Calculated properties

compound  space group  theory  remark  result
Fe2CoAuN  P4/mmm, no. 123  r2SCAN  -  interband ε2 (0.5 eV) 42; interband ε2 (0.75 eV) 24; interband ε2 (1 eV) 26; interband ε2 (1.25 eV) 22; interband ε2 (1.5 eV) 20; interband ε2 (2 eV) 17
C14H18O6  P-1, no. 2  r²SCAN+SOC  -  valence spin splitting 0.00 meV; valence spin splitting coefficient α 0.00 eV Å; conduction spin splitting 0.00 meV; conduction spin splitting coefficient α 0.00 eV Å
Cs2PdPu3O12  C2/m, no. 12  r²SCAN shifted to the HSE06 gap  -  theoretical onset above band gap 0.45 eV; onset of direct absorption at 10 per μm 1.43 eV; direct absorption at 589 nm 24 per μm; efficiency of an ideal solar cell 0.5 μm thick by direct absorption 19.5 %
Ca2Cu3Zn4Al  P-4m2, no. 115  r2SCAN  -  interband ε2 (0.5 eV) 97; interband ε2 (0.75 eV) 52; interband ε2 (1 eV) 35; interband ε2 (1.25 eV) 30; interband ε2 (1.5 eV) 19; interband ε2 (2 eV) 10
Ba3Mg2Au4Zn2  P-3m1, no. 164  r2SCAN  -  states at the Fermi level per eV per atom of its element (Ba 5d) 0.93; states at the Fermi level per eV per atom of its element (Au 5d) 0.042; states at the Fermi level per eV per atom of its element (Zn 3d) 0.005
WRhPt  Imm2  r2SCAN  -  colour CIELAB (L*) 82; colour CIELAB (a*) 0.00; colour CIELAB (b*) -2; colour CIELAB (C*) 2
Ti3MoPd  Cmcm, no. 63  r2SCAN  -  width of hyperbolic range 0.00 eV; mean interband ε2 from 800 to 2500 nm 60
Tl5ScS4  C2/m, no. 12  r²SCAN+rVV10  -  electron density of states mass 0.93 m_e; effective density of conduction states at 300 K 2.3e+19 per cm³; distance to the next conduction band 0.94 eV; hole mass 0.53 m_e; hole density of states mass 0.56 m_e; effective density of valence states at 300 K 1.1e+19 per cm³
VCuGaAl  Pmmm, no. 47  r2SCAN  -  formation energy -0.26 eV/atom
Tl5Nb2S4Br9  Immm, no. 71  r²SCAN+rVV10  -  formation energy -0.98 eV/atom
Zr2SnSiTe2  P-4m2  r2SCAN  -  absorption of a small sphere in water (400 to 700 nm) 10 μm²/μm³; absorption of a small sphere in water (700 to 1350 nm) 3.9 μm²/μm³
Ba2Pd2Ga3  C2/m, no. 12  r2SCAN  -  mean Bader basin volume (Ba) 28.3 Å³; mean Bader basin volume (Pd) 23.4 Å³; mean Bader basin volume (Ga) 21.3 Å³
NiAs-type AlP  -  r2SCAN  -  interband ε2 (3 eV) 14; interband ε2 (5 eV) 23
YZrCu2Ga2  P-6m2, no. 187  r2SCAN  -  electrons per atom (filled shells, Y 4d) 2.0; band centre from the Fermi level (filled shells, Y 4d) -2.11 eV; electrons per atom (filled shells, Zr 4d) 3.2; band centre from the Fermi level (filled shells, Zr 4d) -2.18 eV; electrons per atom (filled shells, Cu 3d) 9.6; band centre from the Fermi level (filled shells, Cu 3d) -3.36 eV
Fe3Zn  Cmmm, no. 65  r2SCAN  -  theoretical band gap 0.00 eV
NaPu2Br6  R3, no. 146  r²SCAN+rVV10  -  formation energy -1.86 eV/atom
orthorhombic ErCoO3  -  GW (G0W0 from r²SCAN)  4f levels left out  theoretical least direct gap 1.69 eV; quasiparticle weight at valence top 0.65; quasiparticle weight at conduction bottom 0.67
Ba2Sr5Bi3O2  I4/mmm, no. 139  r²SCAN+rVV10  -  nearest neighbours (Sr–O) 2.47 Å; nearest neighbours (Sr–Bi) 3.43 Å; nearest neighbours (Ba–O) 3.46 Å
AuInGa3  P21/m, no. 11  r2SCAN  -  states at the Fermi level per eV per atom of its element (Au 5d) 0.095; states at the Fermi level per eV per atom of its element (In 5s) 0.10; states at the Fermi level per eV per atom of its element (In 5p) 0.28; states at the Fermi level per eV per atom of its element (Ga 4s) 0.11; states at the Fermi level per eV per atom of its element (Ga 4p) 0.29
LaRu2Al2B  P4/mmm, no. 123  r2SCAN  -  interband ε2 (0.5 eV) 46; interband ε2 (0.75 eV) 37; interband ε2 (1 eV) 28; interband ε2 (1.25 eV) 18; interband ε2 (1.5 eV) 14; interband ε2 (2 eV) 14
Rb2GeOSe2  C2/m, no. 12  r²SCAN+rVV10  elastically unstable  elastic constant (C44) -2.7 GPa; elastic constant (C55) 12.6 GPa; elastic constant (C66) 0.0 GPa; elastic constant (C15) -1.1 GPa; elastic constant (C25) -2.6 GPa; elastic constant (C35) -6.9 GPa
CeCu2Al3  P6/mmm  r2SCAN  -  electrons per atom (filled shells, Al 3p) 2.4; band centre from the Fermi level (filled shells, Al 3p) -3.38 eV
La4N2SeS2  C2/m  r²SCAN+rVV10 shifted to the HSE06 gap  -  refractive index at 589 nm (at 18° from c) 2.68; refractive index at 589 nm (along b) 2.73; refractive index at 589 nm (at 12° from a) 2.79
Ba2InWO6  I4/mmm, no. 139  r²SCAN+U  -  hole mass (in the ab plane) 5.6 m_e; hole mass (along c) 6.1 m_e